DFT results

With r²SCAN, we obtain for HfZrIr [Pnma] a volume of 20.2 Å³ per atom.
With r²SCAN, we obtain for LiGd(CN2)2 [P21/m] a volume of 11.7 Å³ per atom.
Calculations on C13H15NO6 [No. 4] with r2SCAN+rVV10 yield a volume of 8.4 Å³ per atom.
With r2SCAN+rVV10, we obtain for Cs3TbTm2Te6 [No. 12] a volume of 38.2 Å³ per atom.
With r²SCAN, we obtain for Mg2GaSi [No. 11] a volume of 19.2 Å³ per atom.
With r2SCAN+rVV10, we obtain for CdSbCl [Ima2] a volume of 28.5 Å³ per atom.
With r²SCAN, we obtain for Sr2Mg5Au3 [Cmc21] a volume of 24.1 Å³ per atom.
With r²SCAN, we obtain for NaAuP2 [No. 15] a volume of 20.3 Å³ per atom.
With r²SCAN, we obtain for Sc3TiRu4 [No. 123] a volume of 15.8 Å³ per atom.
Calculations on ZrTaC2 [No. 123] with r²SCAN yield a volume of 12.0 Å³ per atom.
With r²SCAN, we obtain for CrNi14Sb [No. 123] a volume of 11.2 Å³ per atom.
With r2SCAN+rVV10, we obtain for SrCe2PuAs4 [No. 10] a volume of 27.6 Å³ per atom.
With r²SCAN, we obtain for InHfRuO6 [No. 102] a volume of 12.1 Å³ per atom.
With r²SCAN, we obtain for NaTlF4 [No. 152] a volume of 13.2 Å³ per atom.
With r2SCAN+rVV10, we obtain for RaPuS3 [No. 62] a volume of 28.3 Å³ per atom.
Calculations on RbCaAlTe3 [Cmcm] with r2SCAN+rVV10 yield a volume of 35.5 Å³ per atom.